Calculated properties

rutile O2Sn (P42/mnm, tetragonal), under biaxial strain of +1.5% in the (100) plane
functional: PBEsol
energy relative to the unstrained cell: 4.170 meV/atom
mean in-plane stress, positive in tension: 3.778 GPa

La2InTe (Cmcm)
functional: PET-MAD-S 1.6 (machine-learned potential)
formation energy: -1.29 eV/atom

BaAgO2 (Cmcm)
functional: r²SCAN
density: 6.407 g/cm³
mean distance to the nearest neighbour: 2.323 Å
lattice constant a: 6.035 Å
lattice constant b: 9.171 Å
lattice constant c: 5.192 Å
mean distance from the Ag site to its 4 nearest neighbours: 2.187 Å

N2Zr3 (R3m, rhombohedral)
functional: PBEsol
remark: without LO-TO splitting
highest zone-center phonon frequency: 520 cm-1